Formula, Space group, Case, Method, Remark, "log₁₀ K_pair at 100 °C (dilute-limit equilibrium ratio of pair concentration to the product of isolated-solute concentrations, all per host atom)", "log₁₀ K_pair at 400 °C (dilute-limit equilibrium ratio of pair concentration to the product of isolated-solute concentrations, all per host atom)"
Al, #225, "substitutional Mn-Mn pair on Al sites, supercell, N_sites = 108", r²SCAN, "not checked against measurements; may not be converged with the k-mesh; only an order of magnitude, with no vibrational entropy", 1.8, 1.5
Cu, #225, "W_Cu + N_i defect complex, supercell, N_sites = 108", PBEsol on rescaled r2SCAN geometries, "not checked against measurements; only an order of magnitude, with no vibrational entropy", 18.6, 10.6
Ir, #225, "Al_Ir + C_i defect complex, supercell, N_sites = 108", PBEsol on rescaled r2SCAN geometries, "not checked against measurements; the interaction reaches far, so further shells and periodic images may matter; only an order of magnitude, with no vibrational entropy", 3.3, 2.4
Ag, #225, "substitutional In-Rh pair (both on Ag sites), supercell, N_sites = 108", r²SCAN, "not checked against measurements; only an order of magnitude, with no vibrational entropy", 4.0, 2.7
Mo, Im-3m, "Ti-C pair (Ti on Mo's site and interstitial C), 108-site supercell", r²SCAN, "not checked against measurements; the interaction reaches far, so further shells and periodic images may matter; only an order of magnitude, with no vibrational entropy", 4.6, 2.8
Ru, P63/mmc, "O-O pair (interstitial O), 96-site supercell", PBEsol on rescaled r2SCAN geometries, "not checked against measurements; the interaction reaches far, so further shells and periodic images may matter; only an order of magnitude, with no vibrational entropy", 5.5, 3.0
Rh, #225, "pair of nitrogen and oxygen interstitials, supercell, N_sites = 108", r²SCAN, "not checked against measurements; only an order of magnitude, with no vibrational entropy", 3.5, 2.3
CuAl2, #140, "pair of oxygen interstitials, modelled in a 96-site supercell of the θ phase", PBEsol on rescaled r2SCAN geometries, "not checked against measurements; only an order of magnitude, with no vibrational entropy", 5.8, 3.4